DFT results

crystal; symmetry; system; functional; remark; result
H-passivated Ge(100)-(2×1), each dimer atom bonded to one H; -; reaction Ge-H* + BCl3 → Ge-BCl2* + HCl (ligand exchange on a hydrogen-ended surface), cell cross-section 1.28 nm² parallel to the surface; r2SCAN+rVV10; -; "d(H–Cl) at the TS (bond formed) 1.56 Å; d(B–Ge) at the TS (bond formed) 2.22 Å; d(Ge–H) at the TS (bond cleaved) 1.97 Å; d(B–Cl) at the TS (bond cleaved) 2.34 Å; ν_i(TS), lower bound 638 1/cm"
the reaction Mo(C6H6)(CO)3(g) + 3/2 H2O2(g) → Mo(s) + C6H6(g) + 3 CO2(g) + 3/2 H2(g); -; -; optB88-vdW//rev-vdW-DF2; this method missed its lab check, putting depositions too far uphill; "ZPE-uncorrected reaction energy (electronic energies only) -5.10 eV; free energy change of the reaction at 200 °C, 1 bar of each gas -7.01 eV; free energy change of the reaction at 300 °C, 1 bar of each gas -7.35 eV; free energy change of the reaction at 400 °C, 1 bar of each gas -7.68 eV"
gaseous c-C4H3F5; -; name: 1,1,2,2,3-pentafluorocyclobutane; binary-encounter-Bethe (BEB) theory on Hartree-Fock orbitals with an ωB97M-V threshold; not checked against measurements; electron energy at the ionization cross section maximum 112 eV
interstitial H in amorphous InGaZnO4 of low density (5.24 g/cm³); -; charge +1, as a hydroxyl whose O is bonded to In at 2.17 Å, In at 2.17 Å, with the next O 2.17 Å from H; DFT (r2SCAN); "a learned potential made the glass; this method's wavenumbers just missed their lab check"; "harmonic ν(O-H) 3638 1/cm; r(O–H) 0.973 Å; Bader charge of H 0.59 e"
an extra Ir atom in amorphous Al2O3; -; charge 0, mean over cells' lowest sites; DFT (r2SCAN); a learned potential made the glass; "Bader charge of Ir -0.30 e; M_tot 1 μB"
Al1 N1; -; palladium atom occupying an aluminum lattice site (Pd_Al), defect conc. 1E20/cm³, zero charge, 3 unpaired e⁻, directional avg.; r2SCAN + T-matrix and Boltzmann transport; "this method missed its lab check; leaves out scattering by the defect's spin or reorientation"; "lattice thermal conductivity suppression (1 − κ_L/κ_L,0) at 300 K 61 %; defect-induced thermal resistivity at 300 K 4.6 m K/kW"
bare (111) face of copper; -; "reaction [C4H9S]* + Hf(NO3)4 → NO3* + [C4H9S]Hf(NO3)3 at a full inhibitor layer of butanethiol (bound by BuSH → C4H9S* + ½ H2; 6.1 per nm²), A = 1.48 nm², P = 10 Pa"; transition-state theory on optB88-vdW//r2SCAN+rVV10; "not checked against measurements; a surface atom is drawn up, over an unknown barrier; an inhibitor lifts off the surface, over an unknown barrier; from a constrained structure, not a true saddle; includes a rearrangement of the surface; the final products' energy is unknown; the top may be a constrained point on the way into the layer; with estimated vibrations"; "common logarithm of the net per-site reaction rate in s⁻¹ at 150 °C, competition from other reactions ignored -20.7; common logarithm of the net per-site reaction rate in s⁻¹ at 250 °C, competition from other reactions ignored -16.9; common logarithm of the net per-site reaction rate in s⁻¹ at 350 °C, competition from other reactions ignored -14.3"
LaNiZn; P-62m; r2SCAN structure; HSE06 + Boltzmann transport with a constant mean free path; the same calculation in r2SCAN missed its lab check; "n_H(295 K) from the magnitude of the mean Hall coefficient 11.5 ×10²² cm⁻³; Hall mobility per nanometre of carrier mean free path (T = 295 K) 0.345 cm² V⁻¹ s⁻¹"
reaction Mo(N(CH3)2)3N* + H* → Mo(N(CH3)2)2N* + HN(CH3)2* on Mo/N-terminated β-Mo2N(001); -; -; optB88-vdW//rev-vdW-DF2; the same calculation in rev-vdW-DF2 missed its lab check; barrier height from the separately adsorbed reactants 1.48 eV
Y2Si2O7 (amorphous); -; reaction Y-O + HF → Y-F + H-O of one molecule with one Y-O bond, at one 2.26 Å bond picked for a low transition state and for a low product, with the attacked Y bonded to 8 O, and the leaving O to 1 Si and 2 Y at angles of 98° and 141° to the bond; PBE0-D3(BJ) on r2SCAN+rVV10 geometries; "a learned potential made the glass; the molecule falls apart with no barrier; the attacked bond doesn't fully break"; calculated cell bandgap at the Γ point after the reaction 6.86 eV
a-TiO2 with a surface OH coverage of 4.1 per nm²; -; reaction SiMe3(NMe2) → SiMe3* + NMe2* (SiMe3(NMe2) = (dimethylamino)trimethylsilane), A = 1.46 nm², P = 10 Pa; transition-state theory on rev-vdW-DF2//r2SCAN+rVV10; "this method missed its lab check on sticking probabilities; one patch of a glass that a learned potential made; with estimated vibrations"; log10(k/s⁻¹) from the adsorbed state at 250 °C 3.7
bare (110) face of tungsten; -; "reaction HfI4 → HfI3* + I* at a full inhibitor layer of acetic acid (bound by AcOH → C2H3O2* + ½ H2; 7.4 per nm²), A = 1.48 nm², P = 10 Pa"; transition-state theory on rev-vdW-DF2//r2SCAN+rVV10; "not checked against measurements; from a constrained structure, not a true saddle; with estimated vibrations"; "activation energy of the reaction from the adsorbed state, from the local Arrhenius slope at 250 °C 4.34 eV; log10(k/s⁻¹) from the adsorbed state at 250 °C -29.7; log10 of the reactive uptake coefficient at 250 °C -44.3"